A15 OsMo<sub>3</sub>, +2.4% biaxial strain parallel to (001) by DFT (r2SCAN) → average DOS within approximately ±0.2 eV of the Fermi level 0.999 states/eV per atom, strain energy 30.27 meV atom⁻¹, average in-plane normal stress (+ tensile, − compressive) 12.64 GPa
Sn3SSe3Te2, sheet by optB88-vdW → calculated band gap E<sub>g</sub> 0.00 eV
rhombohedral SnZn<sub>2</sub>SiO<sub>6</sub> [#146], +3% biaxial strain parallel to (0001) by rigid-ion Morse (force field) → volume 10.6 A^3/atom
antiperovskite ZnFe<sub>3</sub>C by DFT (PBEsol) → volume 10.4 A^3/atom